Calculated properties

With DFT-LDA, we obtain for MgIn2 (C2/c) (remark: doubtful: it includes the strain energy of another functional's geometry) a ΔHf of -0.06 eV/atom.
Calculations on In3GaS4 (R3m) with MACE-MPA-0+D3(BJ) (machine-learned potential) yield a VRH shear modulus G of 15.95 GPa, a Hill-averaged Young's modulus of 38.55 GPa, a single-crystal elastic constant C11 of 76.05 GPa, a single-crystal elastic constant C12 of 25.18 GPa, a single-crystal elastic constant C13 of -3.82 GPa and a single-crystal elastic constant C33 of 36.12 GPa.
With PBEsol+D3, we obtain for Al3PSb2 (I-4m2) a cell volume per atom of 25.9 Å³/atom.
Calculations on Ga6Se5S (P3m1) with DFT-LDA yield a K0 of 35 GPa.